Simulation summary

formula; space group; theory; remark; p-type Fermi-level pinning energy relative to the valence band maximum [eV]; n-type Fermi-level limit below the conduction band edge [eV]
Cu2MgSnTe4; I-4; r2SCAN+rVV10 with HSE06 band edges; -; -0.03; 0.36
Mg3Si6P8; P4_332; r2SCAN with HSE06 band edges; -; 0.77; 0.26
LiAsSe2; Cc; r2SCAN with HSE06 band edges; -; 0.18; -0.18
LuYO2(O2); Cm; r2SCAN with HSE06 band edges; only lower bounds; 0.05; 3.12
cinnabar (HgS); -; r2SCAN+rVV10 with HSE06 band edges; -; 0.09; 0.17
Ag2AlBS4; I-4; r2SCAN with HSE06 band edges; -; -0.17; 1.68
rhombohedral BiAlO3; -; r2SCAN with HSE06 band edges; -; 0.90; 1.16
La3ZnGaSe7; P63; r2SCAN+rVV10 with HSE06 band edges; -; 0.31; 1.06
Y4Zr3O12; P-1; r2SCAN with HSE06 band edges; -; 1.79; 1.00
SrCuScSe2S; Cmcm; r2SCAN with HSE06 band edges; -; -0.58; 0.46
IrSbP; P2_1/c; r2SCAN with HSE06 band edges; -; -0.90; -0.41
Ag2ZnGeSe4; I-4; r2SCAN with HSE06 band edges; -; 0.08; 0.18